Calculated properties

[DFT (r2SCAN)] GaCuMgY (F4̄3m, #216): N(EF) = 0.31 per eV per atom
[DFT (r2SCAN)] Ta6IrSn (Pm-3): N(EF) = 0.88 per eV per atom
[r²SCAN+rVV10] IrRb₂BrCl₅ (I4mm, #107): N(EF) = 0.66 per eV per atom
[DFT (r2SCAN)] Co3Se4 (C2/m): N(EF) = 0.10 per eV per atom
[DFT (r2SCAN)] In₃Ta₄Y₂C₃ (C2/c, #15): N(EF) = 0.39 per eV per atom
[DFT (r2SCAN)] SnRuMg (Imma, #74): N(EF) = 0.41 per eV per atom
[DFT (r2SCAN)] Zr₄AsN₃ (P6₃/mmc, #194): N(EF) = 0.19 per eV per atom
[DFT (r2SCAN)] CaLaMg (P4/nmm): N(EF) = 0.82 per eV per atom